Computed values

Formula, Symmetry, System, Theory, Remark, Specific surface energy [J/m2]
trigonal Al2AgAu2Ca(11-20) surface, "P-3m1, trigonal", 8.9 Å film, MACE-MPA-0 (machine-learned potential), -, 0.9
rhombohedral Pb3MgS4(11-20) surface, "R-3m, rhombohedral", 8.1 Å film, DFT (LDA), doubtful: it includes the strain energy of another functional's geometry, 0.5
orthorhombic Hg2CdSeTe2(100) surface, "Imm2, orthorhombic", 11.3 Å film, DFT (LDA), doubtful: it includes the strain energy of another functional's geometry, 0.3
rhombohedral Zn2Be2MgS5(11-20) surface, "R3m, rhombohedral", 5.5 Å film, SevenNet-l3i5 (machine-learned potential), -, 0.4
cubic RhLiNa2H6(110) surface, "Fm-3m, cubic", 5.1 Å film, WC, doubtful: it includes the strain energy of another functional's geometry, 0.6
orthorhombic Ta2TiGe6(001) surface, "C222, orthorhombic", 6.7 Å film, DFT-HSE06, doubtful: it includes the strain energy of another functional's geometry, 2.1
Zr2AuGe2, P4/mbm, "(100) surface, 3.4 Å film", DFT-HSE06, doubtful: it includes the strain energy of another functional's geometry, 1.5
Pt5Sn, Cmmm, "(010) surface, 11.9 Å film", PET-OMAD-S (machine-learned potential), -, 2.0
rhombohedral ZnLaAsN(11-20) surface, "R3m, rhombohedral", 7.9 Å film, mBEEF, doubtful: it includes the strain energy of another functional's geometry, 0.7
triclinic MoW3V3(010) surface, "P-1, triclinic", 12.6 Å film, DFT-r2SCAN, -, 3.6
cubic FeLiCs2Cl6(110) surface, "Fm-3m, cubic", 10.6 Å film, DFT-HSE06, not the ground state, 0.2
TaCo2Ni, I-4m2, "(100) surface, 5.4 Å film", DFT-r2SCAN, doubtful, 2.9
Sr2ZrSnO6, P21/c, "(010) surface, 5.8 Å film", SG4, doubtful: it includes the strain energy of another functional's geometry, 1.1
TaCo5, Cmmm, "(100) surface, 3.6 Å film", r²SCAN+rVV10, -, 2.9
monoclinic MoSi2O6(001) surface, "C2/c, monoclinic", 4.9 Å film, vdW-DF-cx, doubtful: it includes the strain energy of another functional's geometry, 2.2
tetragonal Al4Ni2PtRu(110) surface, "P4mm, tetragonal", 6.4 Å film, DFT-HSE06, doubtful: it includes the strain energy of another functional's geometry, 1.8